First-principles data

According to GGA-PBEsol, CsCN (Pmmn) has a formation energy from the elements of -0.24 eV per atom. Experiment gives CsCN (Pm-3m) a formation enthalpy of -27 kcal/mol (298 K).
According to GGA-PBEsol, RhAlF$_{6}$ (R$\bar{3}$) has a formation energy from the elements of -2.49 eV per atom.
At the r2SCAN-L level, Al$_{4}$In$_{2}$N$_{3}$Sb$_{3}$ (P3m1) shows a formation energy from the elements of -0.07 eV per atom.
According to GGA-PBEsol, Y2Rh4Al3Ga (Amm2) has a formation energy from the elements of -0.83 eV per atom.